| crystal | space group | system | measured | theory | remark | result |
|---|---|---|---|---|---|---|
| BaSP2O8 | C2/m | - | - | HSE | - | mean distance from the S site to its 6 nearest neighbours 1.911 Å |
| GeBi2Se2Te2 | R-3m, No. 166 | at a pressure of 6 GPa | - | DFT-LDA | - | volume 25 Å³ per atom |
| MgCd2Ni2O5 | Cm, No. 8 | - | - | HISS | doubtful | calculated band gap 2.5 eV |
| Hg2Cd4S3Se3 | P3m1 | -0.8% biaxial strain in the (0001) plane | - | GGA-PBEsol | doubtful: the gap is so narrow that the bands may be crossed or inverted | calculated smallest direct gap 0.045 eV |
| cyclohexasulfur (sulfur) | - | at a pressure of 4 GPa | S (orthorhombic, Fddd) at ambient pressure: refractive index = 2.04 (at 589 nm, single value) | HSE06+BSE | - | binding energy of the lowest direct exciton 0.309 eV; refractive index at 589 nm with excitons 2.902 |
| Sc3VRu4 | R-3m, No. 166 | - | - | OFR2 | doubtful: it includes the strain energy of another functional's geometry | energy of formation -0.5 eV per atom |
| ScRh2NiB | P4/mmm | - | - | PET-OMat-S (machine-learned potential) | without LO-TO splitting | top optical phonon 606 cm⁻¹ |
| CdHg4Se3STe | C222_1, No. 20 | +2% equibiaxial strain in (010) | - | HSEsol | - | energy relative to the unstrained cell 3.295 meV/atom; mean in-plane stress, positive in tension 0.942 GPa |
| TaW3S7Te | P3m1, No. 156 | - | - | SCAN+rVV10 | - | calculated band gap 0.0 eV |
| Ti2N2S | Cmc2_1, No. 36 | ε_[001] = -2%, uniaxial | - | r²SCAN | - | calculated smallest direct gap 1.599 eV |
| Hg3PdGa2Al3 | P-62m, No. 189 | at the lattice parameters of Mg3PdGa2Al3 | - | HSE | - | calculated band gap 0.0 eV |
| AgC5N6H3 | P2_1/c, No. 14 | ε_[001] = +1.2%, uniaxial | - | r²SCAN | without LO-TO splitting | top optical phonon 3190 cm⁻¹ |
| B1 niobium carbide | - | - | bulk modulus = 320 GPa (298 K, isothermal) | PET-MAD-S 1.6 (machine-learned potential) | - | bulk modulus 213 GPa |
| AuGeSb | F-43m, No. 216 | - | - | optB88-vdW | - | energy of formation 0.2 eV per atom |
| La3Ni2N6 | I4/mmm, No. 139 | - | - | HSE | - | density of states within about 0.4 eV of the Fermi level 0.261 states/eV per atom |
| V4WC4P | R-3m, No. 166 | - | - | mBEEF | - | volume 10 Å³ per atom |